Computed values

Within HISS, an O vacancy near the interface of orthorhombic Hf0.5Zr0.5O2(100) on amorphous Al2O3 (0.8 Å into the orthorhombic Hf0.5Zr0.5O2 from interface 1, at a site bonded to 1 Al + 1 Hf + 1 Zr) (remark: one site in one model; shallow levels aren't counted) is found to have a stable charge state (EF at VBM of orthorhombic Hf₀.₅Zr₀.₅O₂) of 2 e and a q_stable at EF = E_CBM of orthorhombic Hf₀.₅Zr₀.₅O₂ of 0.00 e.